crystal & symmetry & case & functional & result \\
\hline
PbCdTe2 & C2/m & on the lattice of PbZnTe2 & PBEsol & D(E) averaged from about 0.4 eV below to about 0.4 eV above E_F 0.153 states/eV per atom \\
Ta4Nb3 & No. 139 & - & PBEsol & cell volume per atom 17.6 Å³ per atom \\